{"formula": "gaseous Sn(hmds)(OH)⁺", "case": "doublet, cation of: (bis(trimethylsilyl)amido)(hydroxo)tin", "xc": "ωB97X-D3(BJ)", "charge on the Sn atom from Hirshfeld population analysis (HPA) [e]": 0.62, "stockholder charge on the hexamethyldisilazide ligand [e]": 0.57, "net Hirshfeld charge of the hydroxide ligand [e]": -0.18, "Hirshfeld spin density on Sn": 0.02, "Hirshfeld spin population on the bis(trimethylsilyl)amido ligand": 0.96, "Hirshfeld ρs(OH ligand)": 0.02}